First-principles data

When the gas-phase ion-pair formation e⁻ + Hacnac → CH3C(O)CHC(CH3)NH⁻ + CH3⁺ + e⁻ (parent molecule: 4-methylamino-3-penten-2-one) is calculated with PBE0-D3(BJ)//ωB97X-D3(BJ) (remark: not checked against measurements), the thermochemical threshold at 0 K is 11.08 eV.
When gaseous Al(EtCp)Me2⁺ (doublet, cation of: (ethylcyclopentadienyl)dimethylaluminium) is calculated with ωB97X-D3(BJ), the ZPE is 5.770 eV.
When a Zn atom (bonded to 4 O; 3.13 Å from the defect) at an O vacancy (charge +2; the missing O was bonded to 4 Zn; nearest metals Zn at 1.7 Å, Zn at 2.1 Å, Zn at 2.9 Å, Zn at 2.9 Å and Zn at 3.0 Å) in a-In-Zn-O (cation ratio In:Zn = 1:5) is calculated with r2SCAN (remark: not checked against measurements; a learned potential made the glass; without the cell's charged background, about 0.2 eV higher per unit of positive charge; with the core hole its sign may differ), the initial-state contribution to the Zn 1s binding energy shift from the average over Zn atoms in the defect-free film is -0.05 eV and the ΔEB(Zn 1s, initial state) with respect to the same site in the defect-free cell is 0.06 eV.
When Si-Si bond cleavage in Si(OH)3-SiH3 (a cluster model of silicon) by HF in aqueous solution (4 further explicit waters, etchant at 1 mol/L, associative path) is calculated with ωB97M-V/SMD//B3LYP-D4 (remark: this method missed its lab check), the effective activation Gibbs energy at 25 °C (maximum rise above the lowest preceding minimum, reactants included) is 66.0 kJ/mol, the common logarithm of the transition-state theory (TST) rate per bond per second in 1 molar etchant at 25 °C is 1.2 and the Eyring log(k2/M⁻¹ s⁻¹) per bond at 25 °C and infinite dilution is 1.2.
We ran rev-vdW-DF2//r²SCAN+rVV10 on the reaction Mg* + Cl* + iPrOH(g) → Mg(OiPr)* + HCl(g) at a top Mg atom (originally bonded to 5 Cl) on MgCl2 (10-14) surface (1.56 nm² cell) (remark: not checked against measurements) and found that its reaction energy of the ligand's uptake is 0.32 eV.
When single Re atom on suspended graphene with a hexavacancy (one C6 ring missing) whose 6 rim atoms are each saturated with one F is calculated with RPBE on r²SCAN+rVV10 geometries (remark: the same calculation in r2SCAN+rVV10 missed its lab check; a lower state that displaces an atom of the sheet isn't counted), the energy of the most strongly bound site measured from the adatom state on the pristine sheet is -0.55 eV.
When a pair made of Cu in an interstitial position and a substitutional Al impurity at the Si site (Cu(i)–Al(Si)) in alpha-quartz SiO2 (charge -1, spin 1/2, about C2 symmetry) is calculated with HSE06 (remark: this charge is never the stable one), the sum of Al atomic spin populations is 0.00 electrons, the sum of Cu atomic spin populations is 0.32 electrons, the sum of O atomic spin populations is 0.44 electrons and the sum of Si atomic spin populations is 0.24 electrons.
We ran harmonic transition-state theory on r²SCAN+rVV10//rev-vdW-DF2 on the surface reaction CH2C(C)CH_ads → CH2C(C)C_ads + H_ads on single-crystal Ru(0001) (remark: the same calculation in rev-vdW-DF2 missed its lab check on barriers) and found that its log10 k_fwd (s⁻¹) at 200 °C is 6.9, its log10 k_fwd (s⁻¹) at 300 °C is 8.0, its log10 k_fwd (s⁻¹) at 400 °C is 8.8 and its log₁₀(k_−1/s⁻¹), reverse step, per site with θ = 1 for each reacting adsorbate, T = 300 °C is 8.1.
When tetraisopropoxohafnium adsorbed on a full inhibitor layer of acetylacetone (enol) (bound by Hacac → C5H7O2* + ½ H2; 2.7 per nm²) on clean W(110) (1.48 nm² cell) is calculated with rev-vdW-DF2//r²SCAN+rVV10 (remark: not checked against measurements), the E_ads of the molecule (negative = bound) is -0.75 eV.
We ran rev-vdW-DF2//r²SCAN+rVV10 on the reaction Hf(NO3)4 → Hf(NO3)3* + NO3* on amorphous HfO2 film surface with an areal OH density of 6.7/nm² (1.19 nm² cell) (remark: r2SCAN+rVV10 missed its lab check on barriers; a higher saddle may lie on the way; a lower, reacted state exists; one patch of a glass that a learned potential made) and found that its reaction barrier from the adsorbed state is 0.28 eV.
When P in an interstitial position (P(i)) in sinoite (Si2ON2) is calculated with DD-RSH-CAM (remark: a lower state may be missing; a further charge may be stable; this method missed its lab check), the highest stable defect charge state is 3 e and the lowest stable net charge is -3 e.
We ran HISS on a C dangling bond (backed by three Si, a C adatom over a second-layer C) with added F near the interface of SiO2 on the polar faces of 4H-SiC (0.4 Å into the amorphous SiO2 from interface 1, the Si face, (0001), of 4H-SiC against SiO2) (remark: one site in one model; shallow levels aren't counted; a lower structure may be missing) and found that its stable charge state q for all Fermi levels in the 4H-SiC gap is 0.00 e.
We ran ωB97M-V//ωB97X-D3(BJ) on the gas-phase dissociation Te(NH2)2⁺ → Te(NH2) + NH2⁺ (remark: not checked against measurements) and found that its fragmentation energy at 0 K is 5.63 eV.
We ran PBE0-D3(BJ) on the gas-phase reaction Cr(CO)5(PF3) → Cr(CO)4(PF3) + CO (remark: this method missed its lab check) and found that its BDE at 298 K is 190.7 kJ/mol and its reaction entropy change at 298 K, 1 bar is 153 J/(mol K).
When a pair made of H in an interstitial position and F in an interstitial position (H(i)–F(i)) in bixbyite In2O3 [Ia-3, #206] (charge +1, spin 1/2, about C1 symmetry, nucleus: In with 6 O at 2.09 to 2.24 Å, 2.24 Å from the atom with the most spin) is calculated with HSE06 (remark: the defect's images may have set the spin's place; the isotropic part lacks core polarization), the smallest-magnitude principal component of the indium-115 hyperfine interaction is -276 MHz, the intermediate-magnitude principal value of the ¹¹⁵In hyperfine tensor is -287 MHz and the A(¹¹⁵In) principal value (largest in magnitude) is -299 MHz.
We ran r²SCAN+rVV10 on rescaled rev-vdW-DF2 geometries on Cu-substituted Rh(100) (one host atom replaced in the top layer) (remark: the same calculation in rev-vdW-DF2 missed its lab check on pure metals) and found that its energy to replace one rhodium atom with copper using the elemental solids as reservoirs is -0.14 eV and its energy change on moving the impurity to this site from an equivalent site 3.7 Å below the surface is -0.54 eV.